formula	case	functional	remark	result
elementary step CH3CH2I* → CH2CH2I* + H* on I-covered Ru(0001) with 4.9 preadsorbed I atoms per nm²	1.02 nm² cell	rev-vdW-DF2	this method missed its lab check on clean surfaces' barriers	activation barrier from the adsorbed reactant 1.06 eV; energy of the transition state relative to the gas-phase reactant 0.34 eV
cyclo[C(CH3)N(CH3)SiN(CH3)] adsorbate on Ni/Si-terminated NiSi(010), Miller indices for b < a < c	-	optB88-vdW//rev-vdW-DF2	the same calculation in rev-vdW-DF2 missed its lab check	formation energy (against CH4(g), NH3(g), SiH4(g) and H2(g)) 2.62 eV
bare θ-TaN(0001), ending in Ta	surface Ta atom (bonded to H and 3 N, and to S of the adsorbate; level with the adsorbate-free surface's top heavy atom) beside reacted EtSH (split into C2H5 (on Ta), S (on Ta) and H (on Ta)), coverage 1.12 per nm²	r2SCAN ΔSCF on r2SCAN+rVV10 geometries	its lab check passed, but had no case like this; the surface is metastable, as it has a lower form; its calibration, in a metal, may not carry over; other products may be lower	core-level Ta 4f7/2 binding energy (from the Fermi level, calibrated to one measured line) 22.88 eV
adsorbed Ti(CH3)Cl splitting into adsorbed TiCl and adsorbed CH3 on the Al-terminated (110) facet of Al3Ti, precovered with 5.7 Al(CH3) nm⁻²	1.4 nm² cell	harmonic transition-state theory on r2SCAN+rVV10//rev-vdW-DF2	the same calculation in rev-vdW-DF2 missed its lab check on clean surfaces' barriers; the layer rearranges into a lower form than its reference; the layer has a lower arrangement that the search missed; the saddle has no imaginary mode on a rigid slab; the search may have missed a lower arrangement of the layer	log10 of the backward rate constant in s⁻¹ (300 °C, per site at unit coverages) 5.7